La3AuIn3Ge2 [P-62m]
functional: DFT-r2SCAN
unscreened plasma frequency: 2.68 eV
r.m.s. Fermi speed: 3.48 ×10⁵ m/s
resistivity–mean free path product (ρλ): 26.5 ×10⁻¹⁶ Ω m²
smallest intraband plasma frequency: 2.24 eV
largest principal value of ωp: 2.87 eV
electrical resistivity times electron mean free path (ρ·λ) for transport along the best axis: 25.0 ×10⁻¹⁶ Ω m²

Al1 As2 Li1 Rb2 [No. 72]
functional: r2SCAN+rVV10
elastic stiffness constant C44: 10.3 GPa
elastic stiffness constant C55: 23.3 GPa
elastic stiffness constant C66: 10.7 GPa

Gd1 Rh1 Zn1 [No. 62]
functional: DFT-r2SCAN
average Bader charge of Gd: 1.47 e
average Bader charge of Rh: -1.39 e
average Bader charge of Zn: -0.08 e

Co4 La1 P4 Y1 [No. 123]
functional: DFT-r2SCAN
net magnetic moment μ: 0.32 μB per atom

Ca1 Sn1 [No. 139]
functional: DFT-r2SCAN
nearest-neighbour spacing d(Sn–Sn): 3.10 angstrom
minimum Ca–Sn interatomic distance: 3.37 angstrom

Au1 La1 Pd1 Si2 [No. 119]
functional: DFT-r2SCAN
ΔEf: -0.84 eV/atom

Ca1 Co1 Mg14 O16 [No. 123]
functional: r2SCAN+U
G: 124 GPa
Young's modulus E: 296 GPa
Poisson's ratio (μ): 0.20
density: 3.74 g/cm3
bulk modulus under hydrostatic loading: 162 GPa
universal anisotropy factor AU: 0.11

Cl6 Na1 Ru1 Tl1 [No. 5]
functional: r2SCAN+rVV10
average Bader charge of Na: 0.89 e
average Bader charge of Tl: 0.81 e
average Bader charge of Ru: 1.43 e
average Bader charge of Cl: -0.52 e

N4 Ti3 V1 [No. 221]
functional: DFT-r2SCAN
V/N: 9.4 Å³ per atom

cubic CsSrCl3 [Pm-3m]
functional: r2SCAN+rVV10
avg. Bader vol. (Cs): 43.5 Å³
avg. Bader vol. (Sr): 17.7 Å³
avg. Bader vol. (Cl): 38.2 Å³

Ba2CrCl6 [P21/c]
functional: r2SCAN+U+rVV10
main component Vzz of the EFG tensor at Ba: 4.45 ×10²¹ V/m²
EFG asymmetry parameter η at the Ba site: 0.16
magnitude of CQ(Ba): 25.4 MHz
frequency of the uppermost Ba NQR line: 12.7 MHz
main component Vzz of the EFG tensor at Cr: -6.15 ×10²¹ V/m²
EFG asymmetry parameter η at the Cr site: 0.13

Pd4 Pt1 Sc5 [No. 123]
functional: DFT-r2SCAN
remark: metallic, and in good metals electrons carry most of the heat
Pugh's ratio B/G: 3.02
longitudinal sound velocity: 4.82 km s⁻¹
shear sound velocity: 2.31 km s⁻¹
Debye sound velocity vD: 2.60 km s⁻¹
Debye temperature θD: 296 K
glass limit of κ_lat: 0.77 W m⁻¹ K⁻¹

Sb2 Ti1 Zr6 [No. 189]
functional: DFT-r2SCAN
spectral reflectance R(λ) at 450 nm: 47 %
spectral reflectance R(λ) at 550 nm: 53 %
spectral reflectance R(λ) at 633 nm: 62 %
spectral reflectance R(λ) at 650 nm: 62 %

Rh2 Sr2 Zn1 [No. 71]
functional: DFT-r2SCAN
unscreened free-carrier plasma energy ħω_p: 3.74 eV
minimum Drude plasma frequency over polarization directions: 2.92 eV
lowest plasmon excitation energy: 6.33 eV
localised surface plasmon Q factor (−ε1/ε2) for 633 nm light: 0.00
solar absorptance of an opaque sample: 48 %
fraction of daylight transmitted by a 10-nm-thick film: 35 %

Y2Pt6B [P-3m1]
functional: DFT-r2SCAN
calculated band gap with SOC: 0.00 eV

O6 Se2 Sn1 [No. 205]
functional: DFT-r2SCAN
average Bader charge of Sn: 2.66 e
average Bader charge of Se: 2.13 e
average Bader charge of O: -1.15 e

Ag2 Au2 Ba7 [No. 44]
functional: DFT-r2SCAN
electronic density of states at the Fermi level N(EF): 0.80 per eV per atom

Bi1 P4 Y6 [No. 63]
functional: r2SCAN+rVV10
Fermi-level density of states g(EF) in the presence of SOC: 0.35 per eV per atom

B4 Mn2 W1 [No. 71]
functional: DFT-r2SCAN
average Bader charge of W: 1.20 e
average Bader charge of Mn: 0.72 e
average Bader charge of B: -0.66 e

F6 Ir1 Sr1 [No. 225]
functional: DFT-r2SCAN
average Bader charge of Sr: 1.77 e
average Bader charge of Ir: 2.23 e
average Bader charge of F: -0.67 e

Ag7 Al4 Mg1 [No. 164]
functional: DFT-r2SCAN
ε2^inter(3 eV): 15
ε2^inter(5 eV): 2.7

Pr2NdPmN4 [P2/m]
functional: DFT-HSE06
remark: 4f levels left out
calculated band gap: 0.56 eV

V [No. 194]
functional: DFT-r2SCAN
ε2^inter(3 eV): 28
ε2^inter(5 eV): 8.7

Ag1 Ni1 Zr4 [No. 124]
functional: DFT-r2SCAN
V/N: 19.9 Å³ per atom

Al4 Cu1 Y3 [No. 59]
functional: DFT-r2SCAN
maximum ρλ over the transport axes: 29.0 ×10⁻¹⁶ Ω m²

Ca2 Co1 Li1 N2 [No. 136]
functional: DFT-r2SCAN
ΔEf: -0.79 eV/atom

CaLaNi2P2 [P-3m1]
functional: DFT-r2SCAN
occupation n_5d per La atom: 2.2
occupation n_4f per La atom: 0.2
EF-referenced center of mass of the occupied La 4f partial DOS: -1.84 eV
occupation n_3d per Ni atom: 8.9
EF-referenced center of mass of the occupied Ni 3d partial DOS: -1.77 eV
occupation n_3p per P atom: 4.2

B6 C3 Ce2 Sc1 [No. 191]
functional: DFT-r2SCAN
average Bader charge of Ce: 1.74 e
average Bader charge of Sc: 1.63 e
average Bader charge of B: 0.30 e
average Bader charge of C: -2.31 e

Cu2 Fe1 Se4 [No. 74]
functional: DFT-r2SCAN
net magnetic moment μ: 0.00 μB per atom

C12H12Br2CuN2 [No. 15]
functional: r2SCAN+rVV10 shifted to the HSE06 gap
index of refraction at 589 nm for light polarized 25° from the c-axis: 1.64
n (E ∥ b, λ = 589 nm): 1.97
refractive index at 589 nm for light polarized at 43° to a: 2.06

Ba1 O6 Pd1 Pt1 [No. 149]
functional: DFT-r2SCAN
E_above_hull: 85 meV/atom
cohesive energy (E_coh): 4.27 eV/atom
density: 6.51 g/cm3
energy of formation including the spin-orbit interaction: -1.078 eV/atom

MoRhP2 [P63/mmc]
functional: DFT-r2SCAN
main component Vzz of the EFG tensor at P: 1.50 ×10²¹ V/m²
EFG asymmetry parameter η at the P site: 0.00